First-principles data

Compound & System & Functional & Remark & Unfolded spectral weight at the Fermi level [%] & Relative V weight in the band's Fermi-surface states [%] & Projected weight of the undoped band on the atom to be replaced, at the Fermi surface [%] \\
\hline
2H-MoTe$_{2}$ (P63/mmc) substitutionally doped with vanadium to 4.1×10²⁰ cm⁻³ (3.12% of the molybdenum sites) & bulk layered structure, periodically repeated neutral impurities, r2SCAN+rVV10 lattice of the pure host, spin-orbit coupling not included & r²SCAN on r²SCAN+rVV10 geometries & not checked against measurements & 63 & 11 & 2.4 \\